Simulation summary

Crystal; Symmetry; System; experiment; Functional; Remark; Result
Cd2Sb2Te5; P-3m1; neutral Sb vacancy, 36-atom cell, from the pure elements; -; PET-OMat-S+D3(BJ) (machine-learned potential); -; formation energy 1.6 eV
zincblende aluminum phosphide; F-43m, No. 216; indium-on-aluminum substitution (InAl), 1-in-16 replacement; -; RPBE; -; substitution energy 0.9 eV
Sb2Te3; R-3m; sheet, 3 layers; -; LDA; doubtful: the gap is so narrow that the bands may be inverted; mean electron effective mass 0.08 electron masses
LaYAl2O6; R32, No. 155; -; -; r2SCAN; doubtful; hole mass (harmonic mean over directions) 1.028 m_e
AgPS3; C2/m, No. 12; (010)-oriented surface, 10.1 Å thin film; -; LAK; doubtful: it includes the strain energy of another functional's geometry; surface energy 0.2 J/m²
Al2GaB3N3P3; P31m, No. 157; (10-10)-oriented surface, 4.8 Å thin film; -; r2SCAN; -; electron affinity 3.8 eV
β-FeB; Pnma; (010) surface, 8.8 Å film; -; PW91; -; "density of states within about 0.2 eV of the Fermi level 0.874 states/eV per atom; spin polarisation near the Fermi level -37.10 %; largest spin moment on one atom 1.802 μB"
rocksalt zirconium nitride; Fm-3m, No. 225; (001)-oriented surface, 6.8 Å thin film; ZrN (Fm-3m): work function = 3.9 eV; r2SCAN+rVV10; -; work function 2.2 eV
TlIn2P3; P3m1, No. 156; (11-20)-oriented surface, 6.3 Å thin film; -; HSEsol; -; electron affinity 4.4 eV
TaMoSe4; Cm, No. 8; ultrathin sheet, 3 monolayers; -; r2SCAN+rVV10; -; density of states within about 0.2 eV of the Fermi level 0.519 states/eV per atom
Sn2GeSi; P3m1; -; -; PBE; -; "density of states within about 0.2 eV of the Fermi level 0.246 states/eV per atom; mean Fermi velocity 4.471 10⁵ m/s; shear modulus (Hill average) 21.70 GPa; Young's modulus (Hill average) 56.40 GPa; elastic constant C11 69.87 GPa; elastic constant C12 34.42 GPa"
Fe3AlH; Pm-3m; Cd substituting for Al, 14.3% Cd; -; PBEsol; -; "density of states within about 0.4 eV of the Fermi level 0.710 states/eV per atom; spin polarisation near the Fermi level -64.64 %; net spin moment of the cell 43.79 μB; largest spin moment on one atom 2.112 μB"
Pb2Si2GeC3; Fmm2; -; -; PBEsol; -; volume 17 Å³ per atom
AlN (aluminum nitride); -; (10-10)-oriented surface, 8.1 Å thin film; AlN (P63mc): ionisation energy = 9.5 eV (air-exposed epitaxial film, unchanged after sputter and anneal, synchrotron ARUPS); rSCAN; -; ionization potential 5.9 eV
Sn3Ge2Si; P3m1, No. 156; -; -; SevenNet-l3i5 (machine-learned potential); -; volume 29 Å³ per atom
NaLi2Bi3S6; C2/m, No. 12; -; -; PBEsol; doubtful: it includes the strain energy of another functional's geometry; formation energy -0.8 eV per atom